Fe2CoNi (P4/mmm) by WC → magnetic moment 1.29 Bohr magnetons per atom
Cu1 Zn1 (11-20) (R-3m, no. 166), film 6.6 angstroms in thickness by r2SCAN meta-GGA → theoretical band gap Eg 0.00 eV; vs experiment: bulk Cu1 Zn1 (Pm-3m): band gap = 0 eV (metallic, no gap)